DFT results

La3YNi8 in Cm by r2SCAN -> a 8.895 Å, cell parameter along the b axis 5.136 Å, c-axis lattice parameter 8.901 Å
Ti6PtNiSi8 in Pm, neutral Pt-on-Si antisite (site 4 of 8), 32-atom cell, from the pure elements by HSE06 (remark: doubtful: it includes the strain energy of another functional's geometry) -> defect formation enthalpy ΔH_f -0.8 eV
Mg3Zn2Sn in P4/mmm, (110) surface, 9.4 Å film by LDA (remark: doubtful: it includes the strain energy of another functional's geometry) -> γ_surf 0.7 J/m^2
MoNb5Ta2AsP7 in Cm, monoclinic, middle pair by HSE06 (remark: doubtful: it includes the strain energy of another functional's geometry) -> E_int of the pair (< 0 for attraction) -0.089 eV
orthorhombic perovskite AlScO3, Mn substitutional on Al (Mn_Al), substituted fraction x = 1/8 by RS-DDH -> computed largest gap near E_F 3.955 eV, computed gap between the highest occupied and lowest unoccupied levels 3.955 eV, total spin magnetic moment of the cell 4 μ_B, maximum site-projected spin moment 3.425 μ_B
AuCu3 intermetallic in I4/mmm, tetragonal, neutral vacant Au site (Va_Au), in the copper-rich limit, using a cell of 32 atoms by r2SCAN -> defect formation enthalpy ΔH_f 1.5 eV
LiHZnCO4 in Pmn2_1, orthorhombic, S substitutional on O (S_O) (site 3 of 4), substituted fraction x = 1/16 by HSE06 -> computed largest gap near E_F 5.043 eV, computed gap between the highest occupied and lowest unoccupied levels 5.043 eV
Ag2SrGeS4 in I222, orthorhombic by r2SCAN+SOC (remark: doubtful: it includes the strain energy of another functional's geometry) -> formation energy -0.9 eV per atom